DFT results

* Co3WN5 (P3m1, trigonal): r²SCAN density 7.72 g/cm³, formation energy ΔE_cp relative to the most competing phases 96 meV per atom, cohesive energy 5.19 eV/atom, DOS at the Fermi level 0.24 per eV per atom
* (11-20)-oriented Fe6UO12 surface (R-3, rhombohedral): r²SCAN surface energy σ 0.8 J m⁻²
* Mg2SiO4 (P4_122, tetragonal): r²SCAN density 3.50 g/cm³, cohesive energy 5.75 eV/atom; vs expt.: Mg2SiO4 (forsterite, Pnma): density 3.21 g/cm³ (given as specific gravity)
* MnPdZn (P4/mmm, tetragonal): r²SCAN magnetic moment 0.0 μB/atom
* Ti5C2S (C2/m, monoclinic): r²SCAN magnetic moment 0.0 μB/atom
* Na2FeSc3O7 (P6_3/mmc, hexagonal): r²SCAN+U maximum on-site magnetic moment 3.75 Bohr magnetons, magnetic polarization J 0.00 T, energy gain of the FM state over the most stable alternative spin configuration -271 meV per magnetic atom
* SrGaO (C2/m, monoclinic): r²SCAN magnetic moment 0.0 μB/atom
* Nb3Mn3ZnSi2 (P-6): r²SCAN formation energy ΔE_cp relative to the most competing phases 45 meV per atom
* Ti2W3C3 (C2/m, monoclinic): r²SCAN magnetic moment 0.0 μB/atom
* Nb3O5 (P-1), no spin: r²SCAN V/N 13 Å3/atom
* Mn2TiGe (Fm-3m, cubic): r²SCAN heat of formation -0.3 eV/atom
* Ca2RhSi (Cmcm, orthorhombic): r²SCAN magnetic moment 0.0 μB/atom
* SnIrS4 (Pbcm, orthorhombic): r²SCAN+rVV10 calculated smallest direct gap 0.88 eV
* Te2Se2O3 (P-1, triclinic): r²SCAN+rVV10 density 4.77 g/cm³, formation energy ΔE_cp relative to the most competing phases 52 meV per atom, cohesive energy 3.38 eV/atom
* CrSbO4 (I4_1md, tetragonal), transition: Néel: HSE06 fit to orders θ_CW (HSE06, fit to magnetic configurations) -41 K
* RhZrSbSe5 (P-1): r²SCAN+rVV10 heat of formation -0.8 eV/atom
* SrSn2 (P-3m1), (11-22) surface: r²SCAN workfunction 3.4 eV
* CeTaN3 (Pnma, orthorhombic): B3LYP calculated smallest direct gap 1.55 eV, calculated band gap including spin-orbit coupling 1.52 eV, density 9.38 g/cm³, formation energy ΔE_cp relative to the most competing phases 102 meV per atom
* Fr6Te2S (I4/mmm, tetragonal): r²SCAN+rVV10 bulk modulus 13 GPa
* Cs3RbPb2Sn2 (P23, cubic): HSE06 calculated smallest direct gap 1.17 eV
* ZrMn2FeRh4Ga2 (C2/m, monoclinic): r²SCAN bulk modulus 171 GPa
* Mn4GaGe (P2/m, monoclinic): r²SCAN maximum on-site magnetic moment 3.61 Bohr magnetons, magnetic polarization J 0.00 T, abs(P(E_F)) 0.00 %, energy gain of the FM state over the most stable alternative spin configuration -124 meV per magnetic atom
* Zr2Ta2Mn3 (P6/mmm, hexagonal): r²SCAN V/N 17 Å3/atom
* LaCu3O2(CO3) (P21/c): r²SCAN+rVV10 magnetic moment 0.0 μB/atom